DFT results

According to DFT (PBEsol), Vac_O⁰ in Ti8C5O3 (R-3m) (32-atom cell) has a density of states within about 0.4 eV of the Fermi level of 0.342 states/eV per atom.

According to HSEsol, Sn substituting for Si in Pd4Si (Fdd2) (1 in 6) has a density of states within about 0.4 eV of the Fermi level of 0.328 states/eV per atom.

According to DFT-LDA, Sr2FeNiO6 (Fm-3m) has a density of states within about 0.4 eV of the Fermi level of 0.633 states/eV per atom and a largest spin moment on one atom of 2.438 μB.

At the r2SCAN-L level, Na_Sr (8-fold site) in LaMg4Sr3 (P4/mmm) (1 in 12) shows a density of states within about 0.4 eV of the Fermi level of 0.952 states/eV per atom.

According to DFT (PBEsol), P_Fe⁰ in IrFeCaP2 (I-4m2) (25-atom cell) has a density of states within about 0.4 eV of the Fermi level of 0.468 states/eV per atom.

According to MGGAC, Bi_Cu in L1₁-ordered CuPt (1 in 16) has a density of states within about 0.4 eV of the Fermi level of 0.465 states/eV per atom.

According to r2SCAN meta-GGA, VMnFeGa (F-43m) (remark: doubtful) has a density of states within about 0.4 eV of the Fermi level of 0.683 states/eV per atom, a spin polarisation near the Fermi level of -27.58 % and a largest spin moment on one atom of 3.518 μB.

At the HSE06 hybrid DFT level, Ni_Co⁰ in Al3Ni3PtCo (P4mm) (32-atom cell) shows a density of states within about 0.4 eV of the Fermi level of 0.366 states/eV per atom.

According to HSE06 hybrid DFT, Va_Au⁰ (site 2 of 4) in CuAu6V (Pmmm) (32-atom cell) has a density of states within about 0.4 eV of the Fermi level of 0.319 states/eV per atom, a net spin moment of the cell of 0.000 μB and a largest spin moment on one atom of 2.688 μB.

At the HSE06 hybrid DFT level, As_O (next to 2 Cu) in CuBa2O3 (Immm) (1 in 15) (remark: doubtful: the cells may differ in a second way, such as a distortion that only some of them made, so their differences needn't come from the stated change) shows a density of states within about 0.4 eV of the Fermi level of 0.026 states/eV per atom.

At the DFT (PBEsol) level, Ga substituting for Co (next to 1 Cu, 1 In and 6 Sb) in In3Cu2Co2Sb3 (P3m1) (1 in 6) shows a density of states within about 0.4 eV of the Fermi level of 0.494 states/eV per atom.

According to r2SCAN meta-GGA, Vac_Ru⁰ in RuNbGe (P-6m2) (36-atom cell) has a density of states within about 0.4 eV of the Fermi level of 0.553 states/eV per atom.

According to DFT (PBEsol), Se_P in ZnY8P3Te4 (R-3m) (1 in 6) has a density of states within about 0.4 eV of the Fermi level of 0.442 states/eV per atom.

At the WC level, Ta substituting for Nb in TiNb2Mo3 (P4/mmm) (1 in 8) shows a density of states within about 0.4 eV of the Fermi level of 1.057 states/eV per atom.

At the r2SCAN meta-GGA level, Mo12NbTaTi2 (I4/mmm) shows a density of states within about 0.4 eV of the Fermi level of 0.622 states/eV per atom and an energy of mixing from TiNbMo6 and TiTaMo6 in the P4/mmm structure of -0.204 meV/atom.

At the DFT (PBEsol) level, Hf2Be17 (R-3m) shows a density of states within about 0.4 eV of the Fermi level of 0.158 states/eV per atom.